First-principles data

compound	symmetry	method	result
t-lithium iron dioxide	Pna21	r2SCAN+U	me* along c 14 m_e; electron effective mass along b 19 m_e
Ce4Co2Sn5	C2/m	r2SCAN meta-GGA	DOS at EF with SOC 0.56 per eV per atom
triclinic Sr3B6O11(OH)2	P-1	r2SCAN meta-GGA	elastic tensor component C44 45.8 GPa; elastic tensor component C55 52.7 GPa; elastic tensor component C66 31.8 GPa; elastic tensor component C14 3.3 GPa; elastic tensor component C15 -9.0 GPa; elastic tensor component C16 -5.4 GPa
hexagonal YCu3Zn2	P6/mmm	r2SCAN meta-GGA	real relative permittivity (n² − k²) at 633 nm -11; absorptive part ε2 of the complex permittivity for 633 nm light 6.8
tetragonal Ru2ZnSi2	P4/mbm	r2SCAN meta-GGA	N(EF) 0.36 per eV per atom
tetragonal SrZnPF	P4/nmm	GW (G₀W₀@r2SCAN)	quasiparticle weight at the valence band maximum 0.77; quasiparticle renormalization factor Z at the CBM 0.80; computed Eg^SOC 2.01 eV; computed direct band gap with SOC 2.01 eV
orthorhombic ZrNiAl4	Cmcm	r2SCAN meta-GGA	N(EF) 0.30 per eV per atom
monoclinic ScCrCl6	C2	r2SCAN+U+rVV10	saturation magnetization 0.18 T